Calculated properties

[r2SCAN] K3VO4 (I-42m): formation energy = -2.31 eV per atom
[r2SCAN] As2CrMn2O2Sr2 (I4/mmm): formation energy = -1.68 eV per atom